Computed values

In₃Ga₂N₅ [I-4m2] by r²SCAN → computed minimum direct band gap 0.441 eV
C₁₈H₁₂Br₄ [P-1] by LC-ωPBE → computed minimum direct band gap 6.521 eV
BaCdAsF [P4/nmm], +0.75% uniaxial deformation along [001] by evGW0@PBEsol → computed minimum direct band gap 1.668 eV
LaAlGa2O6 [R-3] by PBEsol → computed minimum direct band gap 3.934 eV